HISS run on AsSeCl [No. 186], freestanding sheet, 2L (remark: doubtful) finished: EA = 6.60 eV
DSH run on chalcopyrite CuGaTe2 [I-42d], As substituting for Ga, 10% As (remark: doubtful: the k-points may have missed a band edge, or a crossing of bands) finished: theoretical largest energy gap near the Fermi level = 1.718 eV, theoretical energy separation between the highest filled and lowest empty states = 1.718 eV; vs experiment: undoped CuGaTe2 (chalcopyrite, I-42d): band gap 1.23 eV
hybrid DFT (HSE06) run on MgSnIn4S8 [R3m], Tl substituting for In (4-fold site), 1 in 8 finished: electronic density of states near the Fermi level (within about 0.4 eV) = 0.024 states/eV per atom
DFT (r2SCAN) run on AlNbZrC (11-20) surface [No. 187], 4.8 Å slab finished: electronic density of states near the Fermi level (within about 0.2 eV) = 0.567 states/eV per atom
r2SCAN+SOC run on WV2 (10-10) surface [No. 194], 12.7 Å slab finished: surface formation energy = 3.14 J/m^2
r2SCAN+SOC run on BiRhCa (100) surface [No. 62], 10.9 Å slab (remark: doubtful: it includes the strain energy of another functional's geometry) finished: surface formation energy = 0.78 J/m^2
DFT-PBEsol run on ordered Ga0.25Al0.75As0.625Sb0.375 [No. 8], neutral Sb monovacancy (site 1 of 3), vs. pure elements, 48 atoms/cell (remark: doubtful: it relaxed to a cell whose proportions differ from the given one's by over 8%) finished: ΔEf = 2.68 eV
DFT (r2SCAN) run on Y3Ca3As2PS3 [No. 8] finished: compression modulus = 68 GPa
hybrid DFT (HSE06) run on ordered ZnS0.25Se0.5Te0.25 [No. 38] finished: theoretical energy band gap = 1.74 eV
DFT (LDA) run on Al8GaIn3As12 [No. 8] (remark: doubtful: it includes the strain energy of another functional's geometry) finished: energy of mixing ΔE_mix (reference states: InAl2As3 and GaAl2As3, both in space group Imm2) = 2.066 meV per atom
WC run on WUN4 [No. 123] finished: electronic density of states near the Fermi level (within about 0.4 eV) = 0.414 states/eV per atom
DFT (r2SCAN) run on Hf5Ge3 [No. 193], Ag dopant on a Hf site (8-fold site), 1/20 substitution finished: electronic density of states near the Fermi level (within about 0.4 eV) = 0.491 states/eV per atom